Calculated properties

formula	space group	system	method	remark	result
Zr2Ta3Fe	R-3m	-	MACE-MPA-0 (machine-learned potential)	-	G$_{VRH}$ 56.00 GPa; Hill-averaged Young's modulus 148.5 GPa; elastic modulus C$_{11}$ 228.9 GPa; elastic modulus C$_{12}$ 100.7 GPa; elastic modulus C$_{13}$ 108.7 GPa; elastic modulus C$_{33}$ 191.0 GPa
K$_2$MnHgCl$_6$(110) surface	#2	10.8 Å thick film	GAM	not the ground state; doubtful: it includes the strain energy of another functional's geometry	specific surface energy 0.1 J/m²
Mg$_5$CdS$_6$(010) surface	#12	16.6 Å thick film	DFT (r2SCAN)	-	electron affinity 3.1 eV
ZrTiGe	P-62m	-	DFT (PBEsol)	-	calculated E$_{gap}$ 0.0 eV